Ni$_2$AuCu in No. 99 / DFT-PBEsol / elastic modulus C$_{12}$ 139.0 GPa / elastic modulus C$_{13}$ 181.5 GPa / elastic modulus C$_{33}$ 193.6 GPa / elastic modulus C$_{44}$ 100.3 GPa / largest atomic spin magnetic moment 0.498 μ_B / VRH Poisson's ratio 0.372
UIr2Si2 in I4/mmm, neutral U vacancy, 30-atom cell / SOGGA11 / near-Fermi-level density of states (DOS, window half-width ≈ 0.4 eV) 1.183 states/eV per atom / spin polarization around the Fermi energy 13.36 % / net magnetic moment of the simulation cell (spin only) 3.143 μ_B / largest atomic spin magnetic moment 1.771 μ_B
thallium hexafluorogermanate (Tl$_2$GeF$_6$) in No. 164, (11$\bar{2}$0) facet, thickness t = 8.7 Å / DFT (r2SCAN) / average nearest-neighbor distance 2.020 Å / height difference between the highest and lowest nuclei in the film 8.294 Å / shortest interatomic contact 1.770 Å
TaNbMoAl$_9$ in No. 42, neutral interstitial hydrogen atom, 36 atoms per supercell / HSE03 / near-Fermi-level density of states (DOS, window half-width ≈ 0.4 eV) 0.261 states/eV per atom
Zr2InN in P21/m, O substituting for N, 1 in 8 / hybrid DFT (HSE06) / near-Fermi-level density of states (DOS, window half-width ≈ 0.4 eV) 0.426 states/eV per atom
CuAgIn2Sb2S8 in Imm2 / DFT (r2SCAN) / average volume per atom 22.3 Å³/atom
Mn$_2$AlGaGe$_2$ in No. 74 / DFT (r2SCAN) / near-Fermi-level density of states (DOS, window half-width ≈ 0.4 eV) 0.382 states/eV per atom / spin polarization around the Fermi energy 28.79 % / polycrystalline shear modulus in the Voigt-Reuss-Hill approximation 67.72 GPa / E$_{Hill}$ 164.3 GPa / largest atomic spin magnetic moment 2.691 μ_B / mixing energy relative to MnGaGe and MnAlGe in the P4/nmm structure 7.226 meV/atom
HfPd$_{14}$Ag in No. 123, neutral palladium-site vacancy (site 3 of 5), 32-atom cell, chemical potentials of the pure elements / mBEEF (remark: doubtful: it includes the strain energy of another functional's geometry) / E$_{form}$ 1.37 eV